Simulation summary

*CHCO → *CHC + *O on Ru(0001) predosed with oxygen to 11.8 atoms nm⁻², surface cell area 1.02 nm² / rev-vdW-DF2 / C-O separation at the saddle point for the dissociating bond: 1.83 Å / magnitude of the imaginary frequency at the transition state in the rigid-slab approximation: 475 cm-1 / Bader charge on the adsorbate in the transition state (net): -0.97 e / zero-point vibrational energy correction to the forward reaction barrier: -0.07 eV